- w-AlN, substitutional Ca impurity at the Al site, -1 charge state, 1 × 10²⁰ defects per cm³, excluding scattering by free carriers, isotropic average: PBEsol (partly with r2SCAN force constants) + T-matrix and Boltzmann transport (remark: the same calculation in r2SCAN missed its lab check on dopants that give free carriers; the defect's scattering is probably a little low) relative reduction in κ_ph (300 K) 52 %, added lattice thermal resistivity Δ(1/κ_L) at 300 K 3.5 m K/kW